ScSe<sub>2</sub>Tl (R-3m, no. 166), element: Tl
functional: PBEsol, harmonic
root-mean-square displacement of Tl along one axis at 298 K by PBEsol: 0.148 Å